DFT results

1. bilayer of GaSe-type Ga2SSe (Se-Ga-Ga-S from the bottom) on GaSe-type Ga2SSe (S-Ga-Ga-Se from the bottom) midway between AbbA BaaB and AbbA CbbC stacking, sites lettered from the bottom, anions in capitals: DFT (LDA) (remark: not checked against measurements) energy relative to AbbA BaaB stacking 15.03 meV per unit cell, vdW gap d_vdW (atomic plane to atomic plane) 3.273 angstrom